First-principles data

r²SCAN run on TlIn5Se7 [P21/m], temperature: 300, doping: 20 finished: complexity factor N_v*K* at an electron doping level of 10²⁰ cm⁻³ and T = 300 K = 1.9, n-type PF_best/PF_worst at room temperature and the optimal doping for the best axis = 1.4, N_v*K* for holes (p = 10²⁰ cm⁻³, T = 300 K) = 0.7, p-type power factor anisotropy at room temperature (best-axis peak over worst-axis value at the same doping) = 3.0
r²SCAN run on Cu₃Er₃Sb₄ [I4̄3d], temperature: 300, doping: 20 (remark: 4f levels left out) finished: complexity factor N_v*K* at an electron doping level of 10²⁰ cm⁻³ and T = 300 K = 1.4, n-type PF_best/PF_worst at room temperature and the optimal doping for the best axis = 1.0, N_v*K* for holes (p = 10²⁰ cm⁻³, T = 300 K) = 2.4, p-type power factor anisotropy at room temperature (best-axis peak over worst-axis value at the same doping) = 1.0
r²SCAN run on As₄Ga₂Sr₃ [C2/c], temperature: 300, doping: 20 finished: complexity factor N_v*K* at an electron doping level of 10²⁰ cm⁻³ and T = 300 K = 2.0, n-type PF_best/PF_worst at room temperature and the optimal doping for the best axis = 1.3, N_v*K* for holes (p = 10²⁰ cm⁻³, T = 300 K) = 0.8, p-type power factor anisotropy at room temperature (best-axis peak over worst-axis value at the same doping) = 3.1
r²SCAN run on CuPt-ordered GaAlAs2 [R3m], temperature: 300, doping: 20 finished: complexity factor N_v*K* at an electron doping level of 10²⁰ cm⁻³ and T = 300 K = 3.8, n-type PF_best/PF_worst at room temperature and the optimal doping for the best axis = 2.1, N_v*K* for holes (p = 10²⁰ cm⁻³, T = 300 K) = 2.3, p-type power factor anisotropy at room temperature (best-axis peak over worst-axis value at the same doping) = 1.1
r²SCAN run on SrGa2As2 [P63/mmc], temperature: 300, doping: 20 finished: complexity factor N_v*K* at an electron doping level of 10²⁰ cm⁻³ and T = 300 K = 6.3, n-type PF_best/PF_worst at room temperature and the optimal doping for the best axis = 22.5, N_v*K* for holes (p = 10²⁰ cm⁻³, T = 300 K) = 1.0, p-type power factor anisotropy at room temperature (best-axis peak over worst-axis value at the same doping) = 5.9